TiFe2In (P4/mmm) by MS0 (remark: doubtful) -> mean density of states in a window of roughly ±0.2 eV centred on EF 0.506 states/eV per atom, average Fermi velocity 4.158 10⁵ m/s, spin polarization near the Fermi level 9.64 %, largest atomic spin magnetic moment 2.333 μ_B
ZrTi4Ir (C2/m, no. 12), +2.25% biaxial strain parallel to (001) by HSE06 -> mean density of states in a window of roughly ±0.2 eV centred on EF 0.520 states/eV per atom
Ru4Zn3Sn (I4/mmm) by LDA -> mean density of states in a window of roughly ±0.2 eV centred on EF 1.341 states/eV per atom, Voigt–Reuss–Hill shear modulus 81.39 GPa, Young's modulus (Voigt–Reuss–Hill average) 217.9 GPa, elastic constant C11 375.9 GPa, elastic constant C12 94.33 GPa, elastic constant C13 200.6 GPa
Mg2Zr2Mn (I4/mmm, no. 139), -2% uniaxial deformation along [110] by r2SCAN -> mean density of states in a window of roughly ±0.2 eV centred on EF 0.674 states/eV per atom
CaIr2Pb7 (I4/mmm, no. 139) by rev-vdW-DF2 -> mean density of states in a window of roughly ±0.2 eV centred on EF 0.568 states/eV per atom
RhPtAgAl (F-43m, no. 216) by HSE06 -> mean density of states in a window of roughly ±0.2 eV centred on EF 0.392 states/eV per atom, average Fermi velocity 6.532 10⁵ m/s
Sc5Ag4Zn (P4/mmm, no. 123), -3% uniaxial deformation along [110] by r2SCAN -> mean density of states in a window of roughly ±0.2 eV centred on EF 0.725 states/eV per atom, applied uniaxial stress (σ > 0 for tension) -2.816 GPa
Lu4AuCu2Ga (R-3m) by PBEsol -> mean density of states in a window of roughly ±0.2 eV centred on EF 0.601 states/eV per atom, Voigt–Reuss–Hill shear modulus 38.73 GPa, Young's modulus (Voigt–Reuss–Hill average) 101.7 GPa, elastic constant C11 148.6 GPa, elastic constant C12 65.01 GPa, elastic constant C13 58.49 GPa
YCo (Cmcm, no. 63), using the YAl cell parameters by WC -> mean density of states in a window of roughly ±0.2 eV centred on EF 1.093 states/eV per atom, average Fermi velocity 2.395 10⁵ m/s, spin polarization near the Fermi level -16.90 %, largest atomic spin magnetic moment 0.944 μ_B
FeCo2Ni2 (R3m, no. 160), -0.75% biaxial strain parallel to (0001) by HSE06 -> mean density of states in a window of roughly ±0.2 eV centred on EF 0.301 states/eV per atom, spin polarization near the Fermi level -30.04 %, largest atomic spin magnetic moment 3.158 μ_B
CaMg3La2Ni4 (C222, no. 21), using the CaMg3La2Pt4 cell parameters by HISS -> mean density of states in a window of roughly ±0.2 eV centred on EF 0.496 states/eV per atom
V2AlN (P63/mmc, no. 194), using the Ti2AlN cell parameters by HSE06 -> mean density of states in a window of roughly ±0.2 eV centred on EF 0.525 states/eV per atom
CuInSe2 (R-3m, no. 166), +1.5% biaxial strain parallel to (0001) by HSE06 -> mean density of states in a window of roughly ±0.2 eV centred on EF 0.234 states/eV per atom, average Fermi velocity 3.713 10⁵ m/s, E(ε) − E(0) 3.589 meV atom⁻¹, average in-plane stress (σxx + σyy)/2 (tensile > 0) 1.890 GPa
BaSn (P4/mmm) by LDA (remark: doubtful) -> mean density of states in a window of roughly ±0.2 eV centred on EF 0.516 states/eV per atom, average Fermi velocity 7.301 10⁵ m/s
CaNi2AlGa (I-4m2, no. 119) by AM05 -> mean density of states in a window of roughly ±0.2 eV centred on EF 0.592 states/eV per atom
Ba2Mg4GaSn3 (P-4m2, no. 115), uniaxial strain ∥ [001]: +1.5%, transverse dimensions constant by PBEsol -> mean density of states in a window of roughly ±0.2 eV centred on EF 0.369 states/eV per atom, E(ε) − E(0) 1.180 meV atom⁻¹, applied uniaxial stress (σ > 0 for tension) 1.056 GPa
Y2Pt2In (P4/mbm), +1.5% biaxial strain in the (001) plane by HLE17 (remark: doubtful) -> mean density of states in a window of roughly ±0.2 eV centred on EF 0.541 states/eV per atom
CaPt2GaPb (P4/nmm, no. 129), -2.4% biaxial strain parallel to (001) by PBEsol -> mean density of states in a window of roughly ±0.2 eV centred on EF 0.454 states/eV per atom, average in-plane stress (σxx + σyy)/2 (tensile > 0) -2.227 GPa
YCu2GeP (I4mm, no. 107), using the YRu2GeP cell parameters by r2SCAN+rVV10 (remark: doubtful) -> mean density of states in a window of roughly ±0.2 eV centred on EF 0.358 states/eV per atom
BaCo2Si (Pmmn, no. 59) by PBEsol -> mean density of states in a window of roughly ±0.2 eV centred on EF 1.141 states/eV per atom, spin polarization near the Fermi level -66.24 %, largest atomic spin magnetic moment 0.945 μ_B
Cr (Im-3m, no. 229) by LDA -> mean density of states in a window of roughly ±0.2 eV centred on EF 0.694 states/eV per atom, average Fermi velocity 5.537 10⁵ m/s
gamma-Cu3Sn, P = 16 GPa by r2SCAN+D3(BJ) -> mean density of states in a window of roughly ±0.2 eV centred on EF 0.184 states/eV per atom, average Fermi velocity 13.61 10⁵ m/s
W2Ru5Pt (Amm2, no. 38) by r2SCAN+rVV10 (remark: doubtful: the average over energy may be far from the value at the Fermi level itself, and can even change the other way) -> mean density of states in a window of roughly ±0.2 eV centred on EF 0.611 states/eV per atom
Ca2RhO4 (I4/mmm, no. 139) by LAK -> mean density of states in a window of roughly ±0.2 eV centred on EF 0.300 states/eV per atom, spin polarization near the Fermi level -92.35 %, largest atomic spin magnetic moment 0.636 μ_B
Ti3C2N (Immm, no. 71), P = 6 GPa by r2SCAN -> mean density of states in a window of roughly ±0.2 eV centred on EF 0.242 states/eV per atom
PtCuAl (Imma, no. 74), P = 10 GPa by r2SCAN -> mean density of states in a window of roughly ±0.2 eV centred on EF 0.351 states/eV per atom
L12 CoPt3, +1% biaxial strain parallel to (110) by r2SCAN (remark: doubtful: the run may have ended in a false, metastable or unconverged electronic or spin state) -> mean density of states in a window of roughly ±0.2 eV centred on EF 1.381 states/eV per atom, average Fermi velocity 3.120 10⁵ m/s, spin polarization near the Fermi level -55.63 %, largest atomic spin magnetic moment 2.265 μ_B, E(ε) − E(0) 6.096 meV atom⁻¹; vs experiment: unstrained CoPt3 (Cu3Au type, Pm-3m): ordered moment = 1.64 μB (for Co, atomically ordered)
TiSe2 (P63mc, no. 186), ε_biax = +1.6% in the (0001) plane, all other strains zero by LDA (remark: doubtful: the average over energy may be far from the value at the Fermi level itself, and can even change the other way) -> mean density of states in a window of roughly ±0.2 eV centred on EF 0.356 states/eV per atom
Mg2Ti4CN (P-3m1), -3% uniaxial strain along [0001] by r2SCAN -> mean density of states in a window of roughly ±0.2 eV centred on EF 0.593 states/eV per atom, E(ε) − E(0) 9.294 meV atom⁻¹, applied uniaxial stress (σ > 0 for tension) -6.574 GPa
IrCu6 (R-3m, no. 166), +0.5% uniaxial deformation along [0001] by PBEsol -> mean density of states in a window of roughly ±0.2 eV centred on EF 0.410 states/eV per atom, E(ε) − E(0) 0.211 meV atom⁻¹, applied uniaxial stress (σ > 0 for tension) 1.454 GPa
Ta4Hf5 (P-3m1, no. 164) by WC -> mean density of states in a window of roughly ±0.2 eV centred on EF 1.319 states/eV per atom
Nb5W2 (I4/mmm, no. 139) by MS1 -> mean density of states in a window of roughly ±0.2 eV centred on EF 0.942 states/eV per atom